Calculated properties

r²SCAN predicts that M'-type TmTaO4 has a position of the strongest infrared absorption band of 661 cm⁻¹, an intensity of the strongest infrared line of 1058 km/mol, a sum of IR intensities of 5723 km/mol and a maximum polar-mode LO frequency ω_LO of 834 cm⁻¹.